First-principles data

the reaction star-C4* → CCC* + C* on Al/Ni-terminated NiAl(110) (star-C4: three bare carbon atoms around a fourth) was studied in optB88-vdW//rev-vdW-DF2 (remark: not checked against measurements), where its energy change of the surface reaction, each species adsorbed on its own equals -1.27 eV.

The reaction C11H19O2* + H* → Hthd at a full inhibitor layer of 2,2,6,6-tetramethyl-3,5-heptanedione (enol) (bound by Hthd + NH2* → C11H19O2* + NH3; 1.7 per nm²) on amorphous Si3N4 with 4.3 NH2 and 4.3 NH per nm² (1.16 nm² cell) was studied in ωB97M-V//r2SCAN+rVV10 (remark: r2SCAN+rVV10 missed its lab check on layers' densities and losses; its edge-sharing tetrahedra may be unusually reactive; one patch of a glass that a learned potential made; the slab has a lower form), where its reaction energy ΔE, products fully separated equals 4.27 eV.

The ligand transfer F* + TiCl4 → Cl* + TiFCl3, which hands Cl to a top Hf atom (originally bonded to 5 F and 3 O; already with 1 Cl in place of as many F) on fluorinated monoclinic HfO2(-111), with 18.3 F per nm² (1.31 nm² cell) was studied in RPBE//r2SCAN+rVV10 (remark: not checked against measurements; the ligand ends on another atom; the starting surface has a lower form; the surface is metastable, as it has a lower form), where its reaction energy from the separated reactants to the separated products equals 0.21 eV and its E_des(product) equals -1.52 eV.

the reaction Zn(C2H5)* + MoF5* → Zn(C2H5)F* + MoF4* on Mo(110) was studied in optB88-vdW//rev-vdW-DF2 (remark: this method puts whole depositions too far uphill), where its energy change of the surface reaction, each species adsorbed on its own equals -0.16 eV.

The reaction O-H* + SiCl4 → O-SiCl3* + HCl on amorphous SiO2 with 4.1 OH per nm² (1.45 nm² cell) was studied in ωB97M-V//r2SCAN+rVV10 (remark: not checked against measurements; one patch of a glass that a learned potential made; the slab has a lower form), where its ΔE, separated reactants → adsorbed products equals -0.69 eV, its reaction energy from the separated reactants to the separated products equals -0.38 eV and its energy of desorption of the volatile product equals 0.31 eV.

the reaction Al(CH3)2(Cp)* → Al(CH3)2* + (Cp)* on Al/Rh-terminated RhAl(110) was studied in r2SCAN+rVV10//rev-vdW-DF2 (remark: this method puts whole depositions too far uphill), where its energy change of the surface reaction, each species adsorbed on its own equals 0.20 eV.

CH3C(ads) → CH2C(ads) + H(ads) on Si-terminated TaSi2(10-12) was studied in RPBE//rev-vdW-DF2 (remark: not checked against measurements), where its energy change of the surface reaction, each species adsorbed on its own equals 0.33 eV.

the elementary step CH2CH* + O* → CH2C* + OH* on Rh(211) was studied in optB88-vdW//rev-vdW-DF2 (remark: not checked against measurements), where its energy change of the surface reaction, each species adsorbed on its own equals -0.40 eV.